DFT results

ordered InCuHfSe2.5S0.5 (Pm) was studied in HSE (remark: doubtful: it includes the strain energy of another functional's geometry), where its excess enthalpy over a mechanical mixture of P21/m InCuHfSe3 and P21/m InCuHfS3 equals 2.883 meV atom⁻¹.